Calculated properties

At the r²SCAN+rVV10 level, the reaction Al-O + HF → Al-F + H-O of one molecule with one Al-O bond in amorphous MgAl2O4 (at one 1.73 Å bond picked as typical, with the attacked Al bonded to 4 O, and the leaving O to 2 Al and 2 Mg at angles of 118°, 127° and 130° to the bond) (remark: this method missed its lab check on reaction energies; a learned potential made the glass; other bonds change too; the search is unsure in glasses with a metal; the molecule falls apart with no barrier; the attacked bond doesn't fully break) shows a reaction energy relative to the gas-phase molecule and the pristine glass (negative = exothermic) of -0.59 eV.